First-principles data

PET-OMat-S (machine-learned potential) predicts that GaAl2N2As (I-4m2) has a formation energy per atom of -0.54 eV/atom.
DFT (PBE) predicts that a neutral O vacancy (site 3 of 12) in ScAlGa6O12 (P1) (40-atom cell) has a mean outward NN displacement Δr around the defect of -0.077 Å and a maximum host-atom displacement of 0.270 Å.
DFT (PBEsol) predicts that Mg2VBr6 (P-31m) has an elastic constant C$_{33}$ of 68.41 GPa, an elastic constant C$_{44}$ of 26.99 GPa, a maximum site-projected spin moment of 2.585 Bohr magnetons and a Hill-averaged Poisson ratio of 0.283.
PBE+D3(BJ) predicts that an ultrathin sheet of yttrium monochloride (R$\bar{3}$m, rhombohedral) (2 layers) has a nearest-neighbor distance averaged over all atoms of 2.763 Å, a thickness d from the bottommost to the topmost atom of 15.72 Å and an average spacing between adjacent layers of 9.355 Å.